Computed values

r2SCAN+D3(BJ) gives a free-standing 2D crystal of SnPtO₄ (C2/m, #12) (3 monolayers) an ionization energy of 7.67 eV.
mBEEF gives the (0 1 0) surface of Ag₂HgSiSe₃Te (Cm, #8) (t_film = 12.5 Å) an ionization energy of 5.93 eV.